Computed values

Crystal; System; Method; Remark; Log10 of the rate constant of the reaction from the adsorbed state in s⁻¹ (250 °C)
SiOCH, modeled as methylated amorphous SiO2 with 2.8 Si-CH3 and 1.4 OH per nm²; "reaction AcOH → OAc* + H* (by O-H scission, opening one of the surface's Si-O bonds; AcOH = acetic acid), lateral cell area 1.45 nm², under 10 Pa of gas"; transition-state theory on rev-vdW-DF2//r2SCAN+rVV10; "this method missed its lab check on sticking probabilities; a lower, reacted state exists; one patch of a glass that a learned potential made; the slab may have a lower form; with estimated vibrations"; -3.4